DFT results

amorphous Ga-Zn oxide (Ga:Zn = 2:1), Ga atom (with a share of the trapped electrons; neighbours O at 1.86, 1.88 and 1.90 Å; nearest metal Ga at 2.43 Å; 4.04 Å from the defect) at interstitial H (charge -1; as a hydroxyl; nearest metals Ga at 2.5 Å, Ga at 2.5 Å, Ga at 2.6 Å, Ga at 3.0 Å and Ga at 3.1 Å) / HSE06 ΔSCF on r²SCAN geometries (remark: not checked against measurements; a learned potential made the glass; metals trap two of the electrons; includes a lasting rearrangement of the glass; without the cell's charged background, about 0.2 eV higher per unit of positive charge) / XPS chemical shift ΔE_b of the Ga 2p level relative to its mean in the defect-free film -0.53 eV
non-crystalline Ga2O3, Ga atom (neighbours O at 1.80, 1.84, 1.85 and 1.94 Å; nearest metal Ga at 2.96 Å; 2.4 Å from the defect) at interstitial H (charge +1; as a hydroxyl; nearest metals Ga at 2.3 Å, Ga at 2.4 Å, Ga at 2.4 Å, Ga at 2.5 Å and Ga at 2.9 Å) / HSE06 ΔSCF on r²SCAN geometries (remark: not checked against measurements; a learned potential made the glass; without the cell's charged background, about 0.2 eV higher per unit of positive charge) / XPS chemical shift ΔE_b of the Ga 2p level relative to its mean in the defect-free film 0.02 eV
amorphous InGaZnO4, Ga atom (neighbours O at 1.91, 1.93, 2.05, 2.07 and 2.13 Å; H at 1.62 Å; nearest metal In at 2.97 Å; 1.62 Å from the defect) at an O vacancy with one H 3.5 Å away (charge -1; as H on metal; the missing O was bonded to 3 In and 1 Ga; the metals nearest to the vacant site are In at 1.6 Å, In at 1.8 Å, In at 2.2 Å, Zn at 3.5 Å and Ga at 3.6 Å) / LAK ΔSCF on r²SCAN geometries (remark: not checked against measurements; a learned potential made the glass; metals trap two of the electrons, and in HSE06 such forms are almost never as stable as charge +1; without the cell's charged background, about 0.2 eV higher per unit of positive charge) / XPS chemical shift ΔE_b of the Ga 2p level relative to its mean in the defect-free film -0.40 eV
a-InGaO (In:Ga = 1:2), Ga atom (neighbours O at 1.83, 1.83, 1.87, 1.97 and 2.32 Å; nearest metal Ga at 2.93 Å), defect-free, quenched sample 6 / r²SCAN ΔSCF (remark: not checked against measurements; a learned potential made the glass) / XPS chemical shift ΔE_b of the Ga 2p level relative to its mean in the defect-free film 0.11 eV
amorphous multicomponent oxide with In, Ga and Zn cations in a mole ratio of 1:2:1, Ga atom (neighbours O at 1.81, 1.86, 1.88 and 1.98 Å; nearest metal Ga at 2.78 Å; 2.11 Å from the defect) at an O vacancy (charge +2; the missing O was bonded to 1 In and 2 Ga; nearest metals Ga at 2.1 Å, Ga at 2.3 Å, In at 3.2 Å, In at 3.4 Å and Ga at 3.5 Å) / LAK ΔSCF on r²SCAN geometries (remark: not checked against measurements; a learned potential made the glass; the structure isn't a minimum in HSE06; includes a lasting rearrangement of the glass; without the cell's charged background, about 0.2 eV higher per unit of positive charge) / XPS chemical shift ΔE_b of the Ga 2p level relative to its mean in the defect-free film 0.45 eV
amorphous multicomponent oxide with In, Ga and Zn cations in a mole ratio of 3:1:1, Ga atom (with a share of the trapped electrons; neighbours O at 1.88, 1.90 and 1.96 Å; nearest metal In at 2.71 Å; 1.75 Å from the defect) at an O vacancy with one H 2.7 Å away (charge -1; as H on metal; the missing O was bonded to 2 In and 1 Ga; the metals nearest to the vacant site are In at 1.5 Å, Ga at 1.7 Å, In at 2.9 Å, Zn at 3.2 Å and In at 3.3 Å) / LAK ΔSCF on r²SCAN geometries (remark: not checked against measurements; a learned potential made the glass; metals trap two of the electrons, and in HSE06 such forms are almost never as stable as charge +1; includes a lasting rearrangement of the glass; without the cell's charged background, about 0.2 eV higher per unit of positive charge) / XPS chemical shift ΔE_b of the Ga 2p level relative to its mean in the defect-free film -0.21 eV
amorphous In-Ga oxide (In:Ga = 3:1), metal with a share of the trapped electrons at an O vacancy (charge 0) / LAK ΔSCF on r²SCAN geometries (remark: not checked against measurements; a learned potential made the glass; some sites may ionize in a larger cell; some sites aren't minima in HSE06) / mean shift in Ga 2p core-electron binding energy (ΔCEBE) across 14 sites where the atom is gallium, measured from that element's average in the defect-free film -0.52 eV / lowest Ga 2p chemical shift from the mean gallium binding energy in the defect-free film (14 sites where the atom is gallium) -1.33 eV / Ga 2p BE shift vs. the defect-free film's Ga mean (highest of 14 sites occupied by Ga) -0.12 eV / site-to-site variation (1σ) in the Ga 2p core-level shift across the 14 sites where the atom in question is Ga 0.33 eV
baddeleyite (O2Zr), substitutional N impurity at the O site paired with a substitutional Ga impurity at the Zr site, charge +2, on the O site with 3 Zr at 2.05 to 2.16 Å, atom: Ga with 4 O at 1.89 to 1.99 Å and 1 N at 1.91 Å, part of the defect / r²SCAN ΔSCF (remark: such values missed their lab check, which had only other elements) / Ga 2p XPS chemical shift vs. Ga on the Zr site (q = -1) 0.47 eV / initial-state Ga 2p binding-energy shift with respect to the Ga_Zr defect with charge -1 0.60 eV / Ga 2p XPS shift due to final-state effects (referenced to gallium substituting for zirconium in the -1 charge state) -0.13 eV
a-InGaO (In:Ga = 1:1), Ga atom (neighbours O at 1.82, 1.87, 1.93 and 2.33 Å; H at 1.55 Å; nearest metal Ga at 3.01 Å; 1.55 Å from the defect) at interstitial H (charge -1; as H on metal; nearest metals Ga at 1.5 Å, Ga at 1.7 Å, Ga at 2.9 Å, In at 3.0 Å and In at 3.3 Å) / r²SCAN ΔSCF (remark: not checked against measurements; a learned potential made the glass; usually not the lowest form at this charge; without the cell's charged background, about 0.2 eV higher per unit of positive charge) / XPS chemical shift ΔE_b of the Ga 2p level relative to its mean in the defect-free film -0.64 eV
amorphous InGaZnO4 with an amorphous SiO2 overlayer (model #2), Ga atom (bonded to 3 O at 1.82 to 1.89 Å and 1 N at 1.91 Å; bonded to the added N; 4.1 Å into the amorphous InGaZnO4 from the interface) at an O vacancy with added N (charge -1; 2.2 Å into the amorphous InGaZnO4 from the interface) in a stack / r²SCAN ΔSCF on HSE06 geometries (remark: atoms' shifts narrowly missed their lab check; one small model of the interface; includes a wider rearrangement of the stack) / XPS binding-energy shift of Ga 2p from the same atom's defect-free value -0.46 eV
gallium arsenide (GaAs), Au interstitial, charge +1, atom: Ga with 4 As at 2.40 to 2.68 Å and 1 Au at 2.54 Å, 2.5 Å from the defect / PBEsol ΔSCF on r²SCAN geometries (remark: such values missed their lab check, which had only other elements; one k-point can split like atoms by about 0.3 eV) / Ga 2p core-level shift (CLS) referenced to the ideal bulk crystal 0.33 eV
amorphous multicomponent oxide with In, Ga and Zn cations in a mole ratio of 1:3:6, Ga atom (with a share of the trapped electrons; neighbours O at 1.86, 1.87 and 1.94 Å; nearest metal Ga at 2.47 Å; 3.95 Å from the defect) at interstitial H (charge -1; as a hydroxyl; nearest metals Zn at 2.4 Å, In at 2.6 Å, Ga at 2.6 Å, Ga at 2.6 Å and Zn at 2.7 Å) / HSE06 ΔSCF on r²SCAN geometries (remark: not checked against measurements; a learned potential made the glass; metals trap two of the electrons, and in HSE06 such forms are almost never as stable as charge +1; without the cell's charged background, about 0.2 eV higher per unit of positive charge) / XPS chemical shift ΔE_b of the Ga 2p level relative to its mean in the defect-free film -0.98 eV
amorphous multicomponent oxide with In, Ga and Zn cations in a mole ratio of 2:1:1, Ga atom (with a share of the trapped electrons; neighbours O at 1.96, 2.00, 2.03 and 2.22 Å; nearest metal Ga at 2.48 Å; 1.63 Å from the defect) at an O vacancy holding one H (charge -1; as H on metal; the missing O was bonded to 1 In, 2 Ga and 1 Zn; nearest metals Ga at 1.6 Å, Ga at 1.6 Å, Zn at 2.1 Å, In at 2.1 Å and In at 3.7 Å) / r²SCAN ΔSCF (remark: not checked against measurements; a learned potential made the glass; it may ionize in a larger cell; metals trap two of the electrons, and in HSE06 such forms are almost never as stable as charge +1; without the cell's charged background, about 0.2 eV higher per unit of positive charge) / XPS chemical shift ΔE_b of the Ga 2p level relative to its mean in the defect-free film -0.18 eV
amorphous multicomponent oxide with In, Ga and Zn cations in a mole ratio of 2:3:1, Ga atom (neighbours O at 1.85, 1.86 and 1.87 Å; H at 1.62 Å; nearest metal Ga at 3.05 Å; 1.62 Å from the defect) at an O vacancy holding one H (charge +1; as H on metal; the missing O was bonded to 2 In and 2 Ga; nearest metals Ga at 1.9 Å, Ga at 2.2 Å, In at 2.4 Å, In at 2.4 Å and Zn at 3.5 Å) / LAK ΔSCF on r²SCAN geometries (remark: not checked against measurements; a learned potential made the glass; without the cell's charged background, about 0.2 eV higher per unit of positive charge) / XPS chemical shift ΔE_b of the Ga 2p level relative to its mean in the defect-free film 0.66 eV
a-InGaO (In:Ga = 1:5), Ga atom (neighbours O at 1.82, 1.85, 1.90 and 1.90 Å; nearest metal Ga at 3.11 Å; 2.47 Å from the defect) at interstitial H (charge +1; as a hydroxyl; nearest metals Ga at 2.3 Å, Ga at 2.5 Å, Ga at 2.6 Å, Ga at 3.0 Å and Ga at 3.2 Å) / HSE06 ΔSCF on r²SCAN geometries (remark: not checked against measurements; a learned potential made the glass; without the cell's charged background, about 0.2 eV higher per unit of positive charge) / XPS chemical shift ΔE_b of the Ga 2p level relative to its mean in the defect-free film 0.31 eV
amorphous In-Ga-Zn oxide (In:Ga:Zn = 3:2:1), Ga atom (with a share of the trapped electrons; neighbours O at 1.84, 1.93 and 2.01 Å; nearest metal Zn at 2.39 Å; 1.67 Å from the defect) at an O vacancy with one H 3.5 Å away (charge -1; as H on metal; the missing O was bonded to 1 Ga and 3 Zn; the metals nearest to the vacant site are Zn at 1.5 Å, Ga at 1.7 Å, Zn at 2.0 Å, In at 3.3 Å and Ga at 3.5 Å) / r²SCAN ΔSCF (remark: not checked against measurements; a learned potential made the glass; metals trap two of the electrons, and in HSE06 such forms are almost never as stable as charge +1; without the cell's charged background, about 0.2 eV higher per unit of positive charge) / XPS chemical shift ΔE_b of the Ga 2p level relative to its mean in the defect-free film -0.34 eV
amorphous Ga-Zn oxide (Ga:Zn = 1:1), Ga atom (neighbours O at 1.81, 1.83 and 1.88 Å; H at 1.60 Å; nearest metal Zn at 2.89 Å; 1.53 Å from the defect) at an O vacancy holding two H (charge +2; as one H on metal and a hydroxyl; the missing O was bonded to 2 Ga and 1 Zn; nearest metals Ga at 1.5 Å, Zn at 2.4 Å, Ga at 2.5 Å, Zn at 3.1 Å and Zn at 3.3 Å) / r²SCAN ΔSCF (remark: not checked against measurements; a learned potential made the glass; without the cell's charged background, about 0.2 eV higher per unit of positive charge) / XPS chemical shift ΔE_b of the Ga 2p level relative to its mean in the defect-free film 0.31 eV
Si3N4/Al0.25Ga0.75N system (polar Al0.25Ga0.75N orientations), Ga atom (bonded to 1 H at 1.90 Å and 4 N at 1.93 to 2.02 Å; bonded to the added H; 3.3 Å into the Al0.25Ga0.75N from the interface at the metal face (0001) of Al0.25Ga0.75N) at interstitial H (charge -1; 2.6 Å into the Al0.25Ga0.75N from the interface at the metal face (0001) of Al0.25Ga0.75N) in a stack / r²SCAN ΔSCF on HSE06 geometries (remark: atoms' shifts narrowly missed their lab check; one small model of the interface) / Ga 2p core-level shift relative to the mean binding energy inside defect-free Al0.25Ga0.75N -0.85 eV
a-InGaO (In:Ga = 2:1), Ga atom (with a share of the trapped electrons; neighbours O at 1.87, 1.91 and 1.93 Å; nearest metal In at 2.93 Å; 1.49 Å from the defect) at an O vacancy (charge 0; the missing O was bonded to 1 In and 2 Ga; nearest metals Ga at 1.5 Å, In at 2.1 Å, Ga at 2.1 Å, In at 3.0 Å and In at 3.5 Å) / HSE06 ΔSCF on r²SCAN geometries (remark: not checked against measurements; a learned potential made the glass) / XPS chemical shift ΔE_b of the Ga 2p level relative to its mean in the defect-free film -0.63 eV
a-HfO2 on a-InGa3Zn2O8, Ga atom (bonded to 4 O at 1.79 to 1.92 Å; 2.3 Å from the defect's centre; 2.0 Å into the amorphous InGa3Zn2O8 from the interface) at an O vacancy with added 2 F (charge 0; 2.4 Å into the amorphous InGa3Zn2O8 from the interface) in a stack / HSE06 ΔSCF (remark: atoms' shifts narrowly missed their lab check; one small model of the interface) / ΔBE(Ga 2p) vs. the interior mean of defect-free amorphous InGa3Zn2O8 -0.17 eV
amorphous multicomponent oxide with In, Ga and Zn cations in a mole ratio of 1:4:1, Ga atom (neighbours O at 1.81, 1.85, 1.90 and 2.02 Å; nearest metal Ga at 3.15 Å; 1.64 Å from the defect) at an O vacancy (charge +2; the missing O was bonded to 3 Ga; nearest metals Ga at 1.6 Å, Ga at 2.3 Å, Ga at 3.0 Å, Ga at 3.2 Å and Ga at 3.3 Å) / HSE06 ΔSCF on r²SCAN geometries (remark: not checked against measurements; a learned potential made the glass; includes a lasting rearrangement of the glass; without the cell's charged background, about 0.2 eV higher per unit of positive charge) / XPS chemical shift ΔE_b of the Ga 2p level relative to its mean in the defect-free film 0.39 eV
SiO2/GaN system (polar GaN orientations), Ga atom (bonded to 1 O at 1.79 Å and 2 N at 1.84 to 1.85 Å; bonded to the added O; 0.9 Å into the GaN from the interface at the Ga face (0001) of GaN) at a Ga dangling bond (backed by three N) with added O (charge +1; 0.3 Å into the GaN from the interface at the Ga face (0001) of GaN) in a stack / r²SCAN ΔSCF on HSE06 geometries (remark: atoms' shifts narrowly missed their lab check; one small model of the interface) / Ga 2p core-level shift relative to the mean binding energy inside defect-free GaN 1.24 eV
amorphous multicomponent oxide with In, Ga and Zn cations in a mole ratio of 5:1:3, Ga atom (neighbours O at 1.82, 1.85, 1.85 and 2.00 Å; nearest metal Zn at 2.83 Å; 1.77 Å from the defect) at an O vacancy (charge +2; the missing O was bonded to 1 In, 1 Ga and 1 Zn; nearest metals Ga at 1.8 Å, Zn at 2.1 Å, In at 2.4 Å, Zn at 3.3 Å and In at 3.4 Å) / LAK ΔSCF on r²SCAN geometries (remark: not checked against measurements; a learned potential made the glass; without the cell's charged background, about 0.2 eV higher per unit of positive charge) / XPS chemical shift ΔE_b of the Ga 2p level relative to its mean in the defect-free film 0.37 eV
a-GaZnO (Ga:Zn = 5:1), Ga atom (neighbours O at 1.87, 1.91, 1.93, 1.97 and 1.98 Å; nearest metal Ga at 2.82 Å), defect-free, quenched sample 7 / LAK ΔSCF on r²SCAN geometries (remark: not checked against measurements; a learned potential made the glass) / XPS chemical shift ΔE_b of the Ga 2p level relative to its mean in the defect-free film 0.09 eV
a-HfO2 on a-InGaZnO4, Ga atom (bonded to 3 O at 1.85 to 1.92 Å and 1 In at 2.77 Å; 1.5 Å from the defect's centre; 6.8 Å into the amorphous InGaZnO4 from the interface) at an O vacancy (charge 0; 6.3 Å into the amorphous InGaZnO4 from the interface) in a stack / PBEsol ΔSCF on HSE06 geometries (remark: atoms' shifts narrowly missed their lab check; one small model of the interface; includes a wider rearrangement of the stack) / ΔBE(Ga 2p) vs. the interior mean of defect-free amorphous InGaZnO4 -0.36 eV / Ga 2p initial-state shift with respect to the average binding energy in the interior of the amorphous InGaZnO4 without the defect 0.23 eV / final-state term in ΔE_B(Ga 2p), taking the interior mean of the defect-free amorphous InGaZnO4 as zero -0.59 eV